Calculated properties

MgCu2GeSe4 in I-42m, -3% uniaxial strain along [001] by r2SCAN => lattice constant a 5.785 Å, length of lattice vector c 10.73 Å, D_calc 4.995 g cm⁻³, mean distance to the closest neighbouring atom 2.422 Å, minimum distance from Cu to its nearest neighbors 2.403 Å, longest center-to-vertex distance in the Cu coordination polyhedron 2.403 Å
Cs2Zn3Zr2S8 in P-1 by r²SCAN+rVV10 => cell volume per atom 27 Å³ per atom
RbNaZn2Sb2 in P-3m1 by PBEsol (remark: doubtful) => low-frequency dielectric constant 20
Ti2TaW3 in Cmmm by PBEsol => ΔEf 0.0 eV atom⁻¹